Simulation summary

Ba₂₄W₇O₄₂(SO₆) (Fm3̄m) | r2SCAN meta-GGA | ρ 6.57 g/cm3 | decomposition energy (negative if stable) 134 meV/atom | cohesion energy 5.81 eV atom⁻¹
Hf₂ZrSb (I4̄) | r2SCAN meta-GGA | ρ 10.49 g/cm3 | decomposition energy (negative if stable) -4 meV/atom | cohesion energy 5.74 eV atom⁻¹ | N(E_F) 0.55 per eV per atom
La₂HfN₃ (C2/c) | r2SCAN meta-GGA | ρ 7.90 g/cm3 | cohesion energy 6.35 eV atom⁻¹ | N(E_F) 0.118 per eV per atom
Sr₃CrN₃ (P6₃/m) | r2SCAN meta-GGA | ρ 4.33 g/cm3 | decomposition energy (negative if stable) -44 meV/atom | cohesion energy 4.30 eV atom⁻¹ | N(E_F) 0.12 per eV per atom
TmAuSn (F4̄3m) | r2SCAN meta-GGA | ρ 11.10 g/cm3 | decomposition energy (negative if stable) -175 meV/atom
HfZr₃BN₃ (Pm3̄m) | r²SCAN+rVV10 | ρ 8.44 g/cm3 | decomposition energy (negative if stable) 47 meV/atom | cohesion energy 7.38 eV atom⁻¹ | N(E_F) 0.29 per eV per atom
HfCuSiAs (P4/nmm) | r²SCAN+rVV10 | ρ 9.12 g/cm3 | decomposition energy (negative if stable) 2 meV/atom | cohesion energy 5.29 eV atom⁻¹ | N(E_F) 0.15 per eV per atom
olivine-type Mg₂SnSe₄ | r²SCAN+rVV10 | ρ 4.59 g/cm3 | decomposition energy (negative if stable) 11 meV/atom | cohesion energy 3.58 eV atom⁻¹
Mn₂RhPb₃ (Cmmm) | r2SCAN meta-GGA | ρ 10.42 g/cm3 | decomposition energy (negative if stable) 179 meV/atom | cohesion energy 3.40 eV atom⁻¹ | N(E_F) 0.35 per eV per atom
Sc₃₁ZrAg₃₂ (Im3̄m) | DFT (PBEsol) | ρ 6.61 g/cm3 | decomposition energy (negative if stable) 8 meV/atom | N(E_F) 0.83 per eV per atom
Mo₂O₃ (R3̄c) | r²SCAN+U | ρ 6.62 g/cm3 | decomposition energy (negative if stable) -79 meV/atom
Ge₃Te₄ (R3̄m) | r²SCAN+rVV10 | ρ 6.32 g/cm3 | decomposition energy (negative if stable) 29 meV/atom | cohesion energy 3.18 eV atom⁻¹ | N(E_F) 0.62 per eV per atom